scandium pyrosilicate (Sc2Si2O7) [P21/c, No. 14], temperature: 300, grain: 20, mass of: Sc, mass: 114.8 / Boltzmann equation in r2SCAN, with Sc's mass set to 114.8 / Tr(κ_ph)/3 at T = 300 K from the phonon Boltzmann equation at the r2SCAN level, with one atomic species assigned a different mass: 7.07 W/mK / maximum directional κ_L at 300 K from the r2SCAN phonon Boltzmann transport equation with one element's mass modified: 8.32 W/mK / lattice thermal conductivity along the least conductive direction at 300 K (BTE, r2SCAN, one element's atomic mass modified): 6.38 W/mK / lattice thermal conductivity anisotropy κ_max/κ_min at 300 K with one element's mass changed (BTE, r2SCAN): 1.30 / isotopically pure average lattice thermal conductivity at 300 K (r2SCAN, BTE, one element's mass changed): 7.08 W/mK / average frequency-normalised phonon broadening at 300 K from Boltzmann transport in r2SCAN with a modified mass for one element: 1.71 %
RhMn2Ti3 [P4/mmm, No. 123] / r²SCAN / ρ_calc: 7.22 g/cm3 / energy relative to competing phases: 11 meV atom⁻¹ / atomization energy per atom: 4.73 eV atom⁻¹ / total density of states (TDOS) at E_F: 0.45 per eV per atom
CuBe2AlTe4 [I-42m] / HSE06+D3 / formation enthalpy: -0.4 eV atom⁻¹
AuYO2 [P63/mmc, No. 194] / r²SCAN / formation enthalpy: -2.4 eV atom⁻¹
Ge2TeSe [P21/m, No. 11] / r²SCAN / volume per atom: 26 Å3/atom
Mo3Li4O8 [C2, No. 5] / derived from Berry phases for the Born charges (r2SCAN+U) / largest principal component of the Born dynamical charge on molybdenum: 6.19 e
NiSeO4 [Cmcm] / Boltzmann equation in r2SCAN / off-diagonal fraction κ_OD/κ_L at 300 K (BTE, r2SCAN): 2.22 % / mean phonon Γ/ω at 300 K (r2SCAN BTE): 1.58 %
ZrTb2Se5 [Pnma, No. 62] / Boltzmann equation in r2SCAN / off-diagonal fraction κ_OD/κ_L at 300 K (BTE, r2SCAN): 13.33 % / ratio of κ_L in the most conductive direction to that in the least conductive at 300 K (Boltzmann transport, r²SCAN): 1.30 / lattice thermal conductivity along the least conductive direction at 300 K (BTE, r2SCAN): 1.49 W/mK / mean phonon Γ/ω at 300 K (r2SCAN BTE): 1.56 % / lattice thermal conductivity (κ_xx + κ_yy + κ_zz)/3 at 300 K in r2SCAN: 1.78 W/mK
chalcopyrite zinc germanium diarsenide(100) slab [I-42d, No. 122] / r²SCAN / surface energy: 0.8 J m-2
holmium orthochromite (HoCrO3) [Pnma, No. 62] / r²SCAN (remark: without scattering by spins) / a-axis lattice thermal conductivity at 300 K (r2SCAN, phonon BTE): 9.71 W/mK / lattice thermal conductivity along the b axis at 300 K (BTE, r2SCAN): 8.65 W/mK / c-axis lattice thermal conductivity at 300 K from the Boltzmann transport equation with r2SCAN: 9.11 W/mK / lattice contribution to the thermal conductivity at 300 K (directional average, single isotope per element, r2SCAN + BTE): 9.19 W/mK / highest principal lattice thermal conductivity (LTC) at 300 K from an r2SCAN phonon BTE calculation: 9.71 W/mK
orthorhombic dysprosium orthochromite / Boltzmann equation in r2SCAN+U / relative contribution of phonon coherences to the lattice thermal conductivity at 300 K (BTE, r2SCAN+U): 3.56 % / average phonon linewidth-to-frequency ratio at 300 K from the Boltzmann transport equation with r2SCAN+U: 1.41 %
HfZr5N4 [C2/m] / r²SCAN / minimum over directions of the r2SCAN phonon-limited resistivity ρ at 300 K: 33.05 μΩ cm / ratio of the largest to the smallest principal resistivity calculated with r2SCAN: 3.19 / Ziman resistivity ρ_e-ph at T = 77 K (r²SCAN): 6.38 μΩ cm / temperature coefficient of the phonon-limited resistivity at 300 K in r2SCAN: 0.408 % per K / electron transport lifetime τ_tr at 300 K (Drude model, r2SCAN): 7.7 fs / r2SCAN plasma frequency: 3.43 eV